Simulation summary

When AgBaMg2Si (No. 107) is calculated with DFT (PBEsol), the mean density of states in a window of roughly ±0.2 eV centred on E_F is 0.435 states/eV per atom, the modulus of rigidity (Hill average) is 27.98 GPa, the E_VRH is 70.40 GPa, the single-crystal elastic constant C11 is 90.85 GPa, the single-crystal elastic constant C12 is 19.51 GPa and the single-crystal elastic constant C13 is 35.43 GPa. When Ni3In2Au (P6/mmm) is calculated with DFT (PBEsol), the mean density of states in a window of roughly ±0.2 eV centred on E_F is 0.805 states/eV per atom, the modulus of rigidity (Hill average) is 46.23 GPa, the E_VRH is 123.8 GPa, the single-crystal elastic constant C11 is 204.2 GPa, the single-crystal elastic constant C12 is 124.9 GPa and the single-crystal elastic constant C13 is 69.31 GPa.